| compound | system | theory | a [angstrom] | b-axis lattice constant [angstrom] | average nearest-neighbour interatomic distance [angstrom] | vertical height h between the lowest and highest atoms [angstrom] |
|---|---|---|---|---|---|---|
| TiAuAl | film, in (11-20) orientation,, thickness ≈ 11 Å | GGA-PBEsol | 2.965 | 7.540 | 2.622 | 9.045 |